Calculated properties

| Formula | System | Theory | Remark | VBM depth below vacuum [eV] |
|---|---|---|---|---|
| GaSe | two-dimensional structure | HSE06@PBE | - | 6.28 |
| MoS2 | two-dimensional structure, -1.6% in-plane uniaxial strain perpendicular to the shortest lattice vector | DFT-LDA | - | 6.06 |
| Bi2Te2Se | sheet, +1.5% biaxial strain in its plane | HSE06@PBE | - | 5.71 |
| SnS2 | two-dimensional structure, under an in-plane biaxial strain of +3% | PBE0@PBE | - | 7.86 |
| Al4Te2SeS | two-dimensional structure | DFT (PBEsol) | - | 5.60 |
| GeSb2S4 | sheet | MS2 | doubtful | 6.06 |
| SnAsSe3 | sheet | DFT (r2SCAN) | - | 5.25 |
| HgNbSeS2 | two-dimensional structure | DFT (PBEsol) | - | 5.99 |
| PtS2 | two-dimensional structure | DFT (PBE) | - | 6.34 |
| WMoS4 | sheet, +2% biaxial strain in its plane | HSE06@PBE | - | 5.90 |
| Zr2SnPtS8 | two-dimensional structure | DFT (PBE) | - | 6.57 |
| SnGeBi4Te8 | two-dimensional structure, uniaxial strain εxx = -1%, x ∥ shortest lattice vector | hybrid DFT (HSE06) | - | 5.09 |
| SnCdSSe | two-dimensional structure | DFT (PBE) | - | 4.66 |
| WTe2 | two-dimensional structure | PBE0@PBE | - | 5.23 |
| GeSb2Te4 | two-dimensional structure, under an in-plane biaxial strain of +1.5% | DFT (PBE) | doubtful | 4.66 |
| PbPS3 | two-dimensional structure, in the SnPS3 lattice | HSE06@PBE | - | 6.62 |
| SnS | two-dimensional structure | DFT (r2SCAN) | - | 4.61 |
| ordered GeS1.5Se0.5 | two-dimensional structure | DFT-LDA | doubtful | 5.92 |
| PbSe | two-dimensional structure | DFT (PBE) | - | 4.51 |
| Ga2SeS | sheet | HSE06@PBE | doubtful | 6.65 |
| ordered In0.5Ga0.5S | two-dimensional structure | PBE0@PBE | - | 7.19 |
| HgGeTe2 | two-dimensional structure, under an in-plane biaxial strain of +2.4% | DFT-LDA | doubtful | 5.29 |
| PtPdS4 | two-dimensional structure | DFT (r2SCAN) | - | 6.58 |
| CrSBr | two-dimensional structure, in-plane uniaxial ε = +2.4%, ⊥ shortest lattice translation, other dimensions kept constant | WC | - | 6.01 |
| As2Te3 | sheet, -1.5% uniaxial strain along a shortest lattice vector | PBEsol+D3(BJ) | - | 4.66 |
| VS2 | two-dimensional structure, in the NbS2 lattice | BLYP | - | 5.65 |
| GaSbSe3 | two-dimensional structure | DFT (PBE) | doubtful | 4.71 |
| Ga6Te3Se2S | two-dimensional structure | PBE0 | doubtful | 6.33 |
| ordered WSe1.5S0.5 | two-dimensional structure, uniaxial strain εxx = +1%, x ∥ shortest lattice vector | DFT (PBE) | - | 5.22 |
| Tl2AlGaSe2Te2 | sheet | PBE+D3(BJ) | doubtful | 5.47 |
| ordered HfS1.5Se0.5 | two-dimensional structure, +3% in-plane uniaxial strain perpendicular to the shortest lattice vector | DFT (r2SCAN) | - | 6.33 |
| HfSSe | two-dimensional structure | hybrid DFT (HSE06) | doubtful | 6.17 |